First-principles data

BiScO3 (space group R3c) was studied in HSEsol, where its calculated minimum direct energy gap equals 4.215 eV.